When a H substitutional on O (H(O)) (site 1 of 4) in strontium dialuminate (space group C2/c) (1 out of 28) is calculated with SevenNet-0 (machine-learned potential), the substitution energy is 5.00 eV.